Q: What does r2SCAN+rVV10 give for a full inhibitor layer of butylphosphonic acid (bound by BuPO3H2 + OH* → PC4H10O3* + H2O) on Cu2O(100) with 5.6 bridging OH per 100 Å² (model for the native oxide on copper) (5.6 molecules per nm² in a 1.43 nm² surface cell)?
A: The mean interatomic distance of the O-Cu bonds to the surface is 1.93 Å, the mean net Bader charge of the largest adsorbed fragment per molecule is -0.70 e and the change in the cell's dipole moment from the uninhibited surface (positive if its positive end points outward) is 0.35 e Å.

Task: estimate the r2SCAN+rVV10 result for a full inhibitor layer of CF3COOH (bound by CF3COOH → C2O2F3* + ½ H2) on bare Cu(111) (1.48 nm² cell, 6.1 molecules per nm²).
Answer: mean interatomic distance of the O-Cu bonds to the surface 2.04 Å, mean net Bader charge of the largest adsorbed fragment per molecule -0.65 e and change in the cell's dipole moment from the uninhibited surface (positive if its positive end points outward) -1.15 e Å